Si(100)–Mo interface
functional: r2SCAN with HSE06 band edges
φBn: 0.436 eV
φBp: 0.683 eV
lab value: Mo on Si: Schottky barrier for electrons = 0.68 eV (n-type, typical value), Schottky barrier for holes = 0.42 eV (p-type)

BaGe on Si(111)
functional: r2SCAN
γ_int: 0.475 J m⁻²

W(110) deposited on Zr-ended CaZrO3(010)
functional: r2SCAN+rVV10 with HSE06 band edges
φBn: 1.94 eV

orthorhombic PtGe(101) with a hexagonal Hf(0001) overlayer, coincidence cell 2
functional: r2SCAN+rVV10
work of separation per unit area: 4.16 J m⁻²
shortest nearest-neighbor distance across the interface: 2.58 Å
work function difference (Hf minus PtGe): -0.321 eV

spinel magnesium orthogermanate
functional: r2SCAN
total magnetic moment per atom: 0.00 μ_B/atom

Pd(001) on BaO-ended BaZrO3(001) (cubic perovskite structure)
functional: r2SCAN+rVV10 with HSE06 band edges
φBn: 2.28 eV

cubic LaPd3(100) with a hexagonal WC(10-10) overlayer, coincidence cell 3
functional: r2SCAN+rVV10
work of separation per unit area: 4.01 J m⁻²
shortest nearest-neighbor distance across the interface: 2.25 Å
work function difference (WC minus LaPd3): 0.473 eV

F-43m GaP(110) on F-43m AlAs(110)
functional: r2SCAN+rVV10
work of separation per unit area: 2.00 J m⁻²
shortest nearest-neighbor distance across the interface: 2.37 Å
potential step due to the interface dipole: 0.148 eV

AlAs(110)–Os interface
functional: r2SCAN with HSE06 band edges
remark: this method failed a lab check: a barrier's change between two contacts on one III–V crystal; this method failed a lab check: a barrier's change between two nitrides or other such compounds on Si or Ge
φBn: 0.887 eV
φBp: 1.11 eV

YBiHf2O8 (P-1)
functional: PBEsol
shear elastic modulus: 56 GPa
tensile modulus: 145 GPa

P63mc CdS(10-10) on Cmcm SnSe(010)
functional: r2SCAN+rVV10
work of separation per unit area: 0.418 J m⁻²
shortest nearest-neighbor distance across the interface: 2.83 Å
potential step due to the interface dipole: 0.622 eV

rock-salt NaI(110)/tetragonal Th2N2Te(103) junction
functional: r2SCAN+rVV10 with HSE06 band edges
hole barrier from NaI into Th2N2Te: -1.81 eV
electron barrier from Th2N2Te into NaI: 0.610 eV

cubic In2O3(110) with a fcc Al(100) overlayer
functional: r2SCAN+rVV10
shortest nearest-neighbor distance across the interface: 1.77 Å
potential step due to the interface dipole: 0.398 eV

cubic AgBr(100)/double perovskite Ca3WO6(001) junction
functional: r2SCAN+rVV10 with HSE06 band edges
hole barrier from AgBr into Ca3WO6: 1.78 eV
electron barrier from Ca3WO6 into AgBr: -0.892 eV

Si(111)–Ti5Si3 interface
functional: r2SCAN with HSE06 band edges
φBn: 0.321 eV
φBp: 0.798 eV

BiGaGe7O18 (P42nm)
functional: r2SCAN
theoretical density: 6.72 g/cm³
formation energy ΔEcp relative to the most competing phases: 47 meV atom⁻¹
crystal binding energy relative to isolated atoms: 4.78 eV per atom

Pm-3m CuAu3(111) on P63/mmc WSe2(0001)
functional: r2SCAN+rVV10 with HSE06 band edges
remark: this method failed a lab check: a barrier's change between two metals on one substrate
φBn: 0.642 eV
φBp: 0.773 eV

rock-salt LiF(100)/cubic BaZrO3(100) junction
functional: r2SCAN+rVV10 with HSE06 band edges
hole barrier from LiF into BaZrO3: -3.37 eV
electron barrier from BaZrO3 into LiF: 3.80 eV

rock-salt LiF(100) with a tetragonal MgF2(110) overlayer
functional: r2SCAN+rVV10
work of separation per unit area: 0.636 J m⁻²
shortest nearest-neighbor distance across the interface: 1.84 Å
potential step due to the interface dipole: 2.11 eV

Pt3Re on top of a-Al2O3
functional: r2SCAN
remark: a learned potential made the glass; this method failed a lab check: effective work function on HfO₂
effective metal work function: 5.26 eV

cubic CsPbCl3(100) with a cubic KCl(100) overlayer
functional: r2SCAN+rVV10
work of separation per unit area: 0.253 J m⁻²
shortest nearest-neighbor distance across the interface: 2.95 Å
potential step due to the interface dipole: -0.342 eV

rock-salt MgO(100) with a cubic TiRu(100) overlayer, coincidence cell 2
functional: r2SCAN+rVV10
shortest nearest-neighbor distance across the interface: 2.21 Å
potential step due to the interface dipole: 1.37 eV

Ca4PbTi3O12 (P-1)
functional: r2SCAN
total magnetic moment per atom: 0.00 μ_B/atom

Fm-3m NaF(100) on I-42d AgInTe2(001)
functional: r2SCAN+rVV10 with HSE06 band edges
hole barrier from NaF into AgInTe2: -3.07 eV
electron barrier from AgInTe2 into NaF: 4.97 eV

Er2Ir6B (Fm-3m)
functional: PBEsol
E_f: -0.70 eV per atom

Y3BiTa2O12 (P2/c)
functional: PBEsol
average volume per atom: 12.4 A^3/atom

YHf6Ru4Al (P4/mmm)
functional: r2SCAN
largest atom-resolved magnetic moment: 0.22 μ_B
Js: 0.00 T
absolute value of the spin polarization at EF: 0.00 %
E(lowest non-FM order) − E(FM): -21 meV per magnetic atom

tetragonal Ca2ZnN2(001)/cubic AlAs(100) junction
functional: r2SCAN+rVV10 with HSE06 band edges
hole barrier from Ca2ZnN2 into AlAs: -0.216 eV
electron barrier from AlAs into Ca2ZnN2: -0.597 eV

P4/nmm PrOBr(001) on Fd-3m Si(100)
functional: r2SCAN+rVV10 with HSE06 band edges
remark: 4f levels left out
hole barrier from PrOBr into Si: -3.00 eV
electron barrier from Si into PrOBr: 1.27 eV

Ir(001) on HfGeO4(001) (scheelite structure)
functional: r2SCAN+rVV10
interfacial distance: 1.56 Å

a-Ta0.9Zr0.1O2.45/4H-SiC gate stack
functional: dielectric-dependent PBE0
remark: a learned potential made the glass
calculated electronic band gap of the insulating layer: 5.62 eV

cubic ZnS(110) with a C15 MgCu2(100) overlayer
functional: r2SCAN+rVV10
shortest nearest-neighbor distance across the interface: 2.29 Å
potential step due to the interface dipole: -0.896 eV